DFT results

formula	symmetry	system	functional	result
tetragonal In4P2AsSb	I-42m	-	r2SCAN	unit cell dimension a 6.121 Å; c 12.22 Å
Mg4AlSn	P4/mmm	neutral Al vacancy, 24-atom cell, from the pure elements	MACE-MPA-0 (machine-learned potential)	E_f 0.84 eV